First-principles data

According to PBEsol, a neutral missing Nb atom (5-fold site) in Nb3MoCN2 (I4mm) (35-atom cell, from the pure elements) has a ΔEf of 2.91 eV. At the PBE level, a neutral missing Ti atom in TiO2 (C222_1) (36-atom cell, O-rich) shows a ΔEf of 5.64 eV. According to PBE, a neutral missing Ti atom (site 1 of 2) in Ti2Pt2GeSi (P-4m2) (under -0.75% of biaxial strain in the (001) plane, 48-atom cell, from the pure elements) (remark: doubtful: it includes the strain energy of another functional's geometry) has a ΔEf of 4.20 eV. At the LDA level, a neutral N vacancy in LiNO3 (R-3c) (40-atom cell, from the pure elements) (remark: doubtful: it includes the strain energy of another functional's geometry) shows a ΔEf of 3.58 eV. At the PBEsol level, a neutral Ge interstitial in SiGe (Iba2) (32-atom cell, Si-rich) shows a ΔEf of 2.27 eV. At the PBEsol level, a neutral interstitial O atom in In2AlN3 (P3m1) (24-atom cell, from the pure elements) shows a ΔEf of -0.36 eV. According to r2SCAN, a neutral missing S atom (next to 3 Cd and 1 Zn) in CdZn2S3 (P3m1) (24-atom cell, from the pure elements) has a ΔEf of 2.35 eV. At the optB88-vdW level, a neutral S self-interstitial in Sb6SSe4Te4 (Cm) (30-atom cell, from the pure elements) (remark: doubtful: it includes the strain energy of another functional's geometry) shows a ΔEf of 1.14 eV. At the WC level, a neutral O self-interstitial in Mg4ZrTiO8 (C2/m) (28-atom cell, from the pure elements) (remark: doubtful: it includes the strain energy of another functional's geometry) shows a ΔEf of 1.21 eV. At the r2SCAN level, a neutral missing O atom in antifluorite K2O (48-atom cell, K-rich) shows a ΔEf of 1.39 eV. At the rev-vdW-DF2 level, a neutral S-on-Mo antisite (next to 6 Te) in Mo2STe3 (P3m1) (24-atom cell, from the pure elements) shows a ΔEf of 2.24 eV. According to r2SCAN+rVV10, a neutral Li-on-Sc antisite in LiCoSc2 (Fm-3m) (32-atom cell, from the pure elements) has a ΔEf of 1.32 eV.